Task: estimate the rev-vdW-DF2 result for substitutional phosphorus on the selenium site (P_Se) (site 4 of 4) in SnSSe (Cm) (substituted fraction x = 1/8) (remark: doubtful: it includes the strain energy of another functional's geometry).
Answer: energy of substitution 1.72 eV

Task: estimate the PW91 result for substitutional lead on the indium site (Pb_In) in cubic indium nitride (substituted fraction x = 1/16) (remark: doubtful: it includes the strain energy of another functional's geometry).
Answer: energy of substitution 1.49 eV

Task: estimate the PBEsol result for substitutional germanium on the aluminum site (Ge_Al) (site 1 of 3) in Al3NPAs (Imm2) (substituted fraction x = 1/15).
Answer: energy of substitution 1.33 eV

Q: What does PET-OMAD-S (machine-learned potential) give for substitutional arsenic on the tellurium site (As_Te) (site 4 of 5) in Mg2Zn3Te5 (magnesium zinc telluride) (R3m) (substituted fraction x = 1/20)?
A: The energy of substitution is 1.39 eV.

Q: What does MACE-MPA-0+D3(BJ) (machine-learned potential) give for Mg substituting for Ga in GaBP2 (P3m1) (1 in 9)?
A: The energy of substitution is 0.34 eV.

Q: What does PBEsol give for substitutional tin on the gallium site (Sn_Ga) in GaAlN2 (gallium aluminum nitride) (Pmc2_1) (substituted fraction x = 1/8)?
A: The energy of substitution is 3.29 eV.

Q: What does r2SCAN+rVV10 give for substitutional tellurium on the phosphorus site (Te_P) in Zn2PBr (P3m1) (substituted fraction x = 1/9) (remark: doubtful: it includes the strain energy of another functional's geometry)?
A: The energy of substitution is 0.63 eV.

Q: What does PET-MAD-S 1.6 (machine-learned potential) give for substitutional tungsten on the tantalum site (W_Ta) in intermetallic TiTaAl4 (Amm2) (substituted fraction x = 1/6)?
A: The energy of substitution is 0.72 eV.